Calculated properties

The complex formed by niobium incorporated on the hafnium sublattice and silicon incorporated on the hafnium sublattice in monoclinic hafnium oxide (total magnetic moment 1 μB for q = 0 and 2 μB for q = -1, metastable configuration at q = -1) was studied in r2SCAN (remark: the host also self-traps holes; such values missed their lab check), where its free-to-bound emission linewidth at 0 K (hole capture in charge state -1) equals 0.51 eV.

Tin incorporated on the hafnium sublattice in hafnon (hafnium silicate) (μ_tot(q = 0) = 0 μB, μ_tot(q = -1) = 1 μB) was studied in DD-r2SCAN (remark: one charge is never the lowest (negative U); such values missed their lab check), where its luminescence band width at 0 K for capture of an electron by the defect with charge 0 equals 0.70 eV and its free-to-bound emission linewidth at 0 K (hole capture in charge state -1) equals 0.67 eV.

The complex formed by nitrogen incorporated on the oxygen sublattice and an oxygen vacancy in monoclinic gallium oxide (at O sites with 4 Ga neighbors (average 2.01 Å) and 3 Ga neighbors (average 1.87 Å), spin moment 1 μB in the +2 charge state and 0 μB in the +1 charge state, with the +1 charge state in a metastable structure) was studied in DD-r2SCAN (remark: the host also self-traps holes; such values missed their lab check), where its free-to-bound emission linewidth at 0 K (hole capture in charge state +1) equals 0.56 eV.

The complex formed by arsenic at a substitutional site and antimony at a substitutional site in silicon-I (μ_tot(q = +2) = 0 μB, μ_tot(q = +1) = 1 μB) was studied in DD-r2SCAN (remark: the pair isn't bound at some charges; such values missed their lab check), where its luminescence band width at 0 K for capture of an electron by the defect with charge +2 equals 0.06 eV and its free-to-bound emission linewidth at 0 K (hole capture in charge state +1) equals 0.13 eV.

Within DD-r2SCAN, the complex formed by magnesium incorporated on the silicon sublattice and a silicon vacancy in 4H-silicon carbide (P63mc, hexagonal) (Si(k) and Si(k) sites, total magnetization 0 μ_B (q = 0) and 1 μ_B (q = -1), metastable structure at q = -1) (remark: the same atoms are lower as another defect; the spin is unsure; may be a broken-symmetry spin state; such values missed their lab check) is found to have a luminescence band width at 0 K for capture of an electron by the defect with charge 0 of 0.36 eV and a free-to-bound emission linewidth at 0 K (hole capture in charge state -1) of 0.42 eV.

Within DD-r2SCAN, manganese at a substitutional site in carbon (C) (Fd-3m, cubic) (μ_tot(q = 0) = 1 μB, μ_tot(q = -1) = 0 μB) (remark: such values missed their lab check) is found to have a luminescence band width at 0 K for capture of an electron by the defect with charge 0 of 0.13 eV and a free-to-bound emission linewidth at 0 K (hole capture in charge state -1) of 0.13 eV.

Within HISS, arsenic incorporated on the nitrogen sublattice in 2H-aluminum nitride (μ_tot(q = +2) = 2 μB, μ_tot(q = +1) = 1 μB) (remark: the spin is unsure; such values missed their lab check) is found to have a luminescence band width at 0 K for capture of an electron by the defect with charge +2 of 0.53 eV.

Within HSE06, the complex formed by tungsten incorporated on the hafnium sublattice and hydrogen at an interstitial site in HZO (HfZrO4) (Pc, monoclinic) (total magnetic moment 1 μB for q = +2 and 2 μB for q = +1, metastable configuration at q = +2) (remark: the pair isn't bound at some charges; such values missed their lab check) is found to have a luminescence band width at 0 K for capture of an electron by the defect with charge +2 of 0.55 eV.

Iridium incorporated on the zirconium sublattice in monoclinic zirconia (μ_tot(q = +1) = 2 μB, μ_tot(q = 0) = 1 μB) was studied in HSE06 (remark: the spin is unsure; the host also self-traps holes; such values missed their lab check), where its free-to-bound emission linewidth at 0 K (hole capture in charge state 0) equals 0.49 eV.

Within HSE06, N on O's site in MgO (Fm-3m) (net spin 1 μB at charge 0 and 0 μB at charge -1) (remark: such values missed their lab check) is found to have a luminescence band width at 0 K for capture of an electron by the defect with charge 0 of 0.72 eV.

The complex formed by iron incorporated on the gallium sublattice and a nitrogen vacancy in wurtzite gallium nitride (μ_tot(q = +1) = 5 μB, μ_tot(q = 0) = 4 μB) was studied in r2SCAN (remark: such values missed their lab check), where its free-to-bound emission linewidth at 0 K (hole capture in charge state 0) equals 0.36 eV.

Within HSE06, interstitial Mo in α-Al2O3 (R-3c) (net spin 1 μB at charge +5 and 2 μB at charge +4) (remark: the same atoms are lower as another defect; an unsure charge correction; such values missed their lab check) is found to have a luminescence band width at 0 K for capture of an electron by the defect with charge +5 of 0.74 eV.

Within HISS, cobalt incorporated on the lanthanum sublattice in A-type lanthanum oxide (total magnetic moment 3 μB for q = -1 and 2 μB for q = -2, metastable configuration at q = -1) (remark: it has rearranged away from the named sites; the host also self-traps holes; such values missed their lab check) is found to have a free-to-bound emission linewidth at 0 K (hole capture in charge state -2) of 0.47 eV.